We ran DFT-HSE06 on a N–N defect pair (N(O)–N(O)) in m-HfO2 (first O site 3-coordinate by Hf, mean 2.08 Å, second O site 3-coordinate by Hf, mean 2.08 Å, spin-only moments 1 μB (charge +3) and 2 μB (charge +2), charge +3 in a higher-lying local minimum) (remark: it has rearranged away from the named sites; the spin is unsure) and found that its ΔQ (+3/+2) is 2.77 amu^½ Å and its maximum ionic displacement between the +3 and +2 charge states is 0.15 Å.

We ran DFT-r2SCAN on a Si–Al defect pair (Si(N)–Al(Si)) in β-Si3N4 (N sublattice position coordinated by 3 Si atoms, mean separation 1.73 Å, total spin magnetization 1 μB (charge state +3), 0 μB (charge state +2), metastable state of the +3 defect) (remark: it has rearranged away from the named sites; one charge is never the lowest (negative U); one charge would lose its carrier to a band) and found that its ΔQ (+3/+2) is 1.37 amu^½ Å and its maximum ionic displacement between the +3 and +2 charge states is 0.12 Å.

When a H–Ta defect pair (H(i)–Ta(Hf)) in HfZrO4 [Pc] (M_tot = 0 μ_B at q = 0, M_tot = 1 μ_B at q = -1, metastable state at q = -1) is calculated with HISS, the ΔQ (0/-1) is 1.50 amu^½ Å and the maximum ionic displacement between the 0 and -1 charge states is 0.11 Å.

We ran DFT-HSE06 on Ga_Hf near the a-HfO2/a-InGaZn4O7 interface (distance to interface 2 = 1.2 Å, in a-HfO2, O coordination number 6) (remark: one site in one model; involves a charge at which the stack's own anions bond to each other; not converged with the cell's size; this method missed its lab check; includes rebonding) and found that its ΔQ (+1/-1) is 16.5 amu^½ Å.

We ran DFT-HSE06 on V_O near the interface of orthorhombic HfO2 with its (100) face on amorphous SiO2 (site 1.8 Å deep in the orthorhombic HfO2 layer from interface 1, bound to 3 Hf atoms) (remark: one site in one model; the defect moves or rebonds away from this site; this method missed its lab check; includes rebonding) and found that its ΔQ (+2/0) is 17.0 amu^½ Å.

When a vacancy–Si defect pair (V(Ga)–Si(As)) in zinc blende GaAs [F-43m] (total magnetic moment 0 μB for q = 0 and 1 μB for q = -1) is calculated with HISS (remark: it has rearranged away from the named sites; the same atoms are lower as another defect; one charge is never the lowest (negative U)), the ΔQ (0/-1) is 13.23 amu^½ Å and the maximum ionic displacement between the 0 and -1 charge states is 1.73 Å.

We ran DFT-HSE06 on an As–Al defect pair (As(Si)–Al(Si)) in quartz (SiO2) [P3_221] (total magnetic moment 1 μB for q = +1 and 0 μB for q = 0) and found that its ΔQ (+1/0) is 2.03 amu^½ Å and its maximum ionic displacement between the +1 and 0 charge states is 0.17 Å.

We ran DFT-HSE06 on V_In near the Al2O3/In0.5Ga0.5As(001) interface (As-terminated In0.5Ga0.5As) (In0.5Ga0.5As side of interface 2, 5.4 Å in, lower (001) face of In0.5Ga0.5As with As termination against Al2O3, 4 As first neighbours) (remark: one site in one model; the defect moves or rebonds away from this site; this method missed its lab check; includes rebonding) and found that its ΔQ (+1/-1) is 33.4 amu^½ Å.

We ran HISS on Fe on Ga's site next to interstitial H in wurtzite GaN [P63mc] (net spin 5 μB at charge +1 and 4 μB at charge 0, in a metastable form at charge 0) and found that its ΔQ (+1/0) is 2.81 amu^½ Å and its maximum ionic displacement between the +1 and 0 charge states is 0.30 Å.

We ran DD-r2SCAN on a Mn atom occupying an In lattice site (Mn(In)) in zinc blende InP (total magnetic moment 4 μB for q = 0 and 5 μB for q = -1) (remark: depends on the cell's size) and found that its ΔQ (0/-1) is 1.26 amu^½ Å and its maximum ionic displacement between the 0 and -1 charge states is 0.04 Å.

When a vacancy of Ti in anatase TiO2 [I41/amd] (net spin 1 μB at charge -3 and 0 μB at charge -4) is calculated with DFT-r2SCAN (remark: one charge is never the lowest (negative U)), the ΔQ (-3/-4) is 2.02 amu^½ Å and the maximum ionic displacement between the -3 and -4 charge states is 0.15 Å.

We ran DFT-HSE06 on V_O near the interface of orthorhombic HfO2 with its (100) face on amorphous Al2O3 (site 5.9 Å deep in the orthorhombic HfO2 layer from interface 1, bound to 3 Hf atoms) (remark: one site in one model; this method missed its lab check; includes rebonding) and found that its ΔQ (0/-2) is 9.0 amu^½ Å.

When In on the P site near the interface of Al2O3 on In-terminated InP(001) (1.1 Å into the InP from interface 2, the lower cation-terminated (001) face of InP against Al2O3, at a site bonded to 4 In) is calculated with DFT-HSE06 (remark: one site in one model; includes a wider rearrangement of the stack; this method missed its lab check; includes rebonding), the ΔQ (+4/+2) is 17.7 amu^½ Å.

When an Au atom occupying a Zn lattice site (Au(Zn)) in wurtzite ZnO (total magnetic moment 0 μB for q = +1 and 1 μB for q = 0) is calculated with DFT-r2SCAN, the ΔQ (+1/0) is 6.82 amu^½ Å and the maximum ionic displacement between the +1 and 0 charge states is 0.90 Å.

We ran HISS on an Os atom occupying a Ti lattice site (Os(Ti)) in tetragonal SrTiO3 [I4/mcm] (total magnetic moment 0 μB for q = +4 and 1 μB for q = +3) (remark: an unsure charge correction; depends on the cell's size; may include a distortion of the host itself) and found that its ΔQ (+4/+3) is 1.61 amu^½ Å and its maximum ionic displacement between the +4 and +3 charge states is 0.07 Å.

When interstitial Ga (Ga(i)) in 3C-GaP (total magnetic moment 0 μB for q = +3 and 1 μB for q = +2) is calculated with DFT-HSE06, the ΔQ (+3/+2) is 1.02 amu^½ Å and the maximum ionic displacement between the +3 and +2 charge states is 0.05 Å.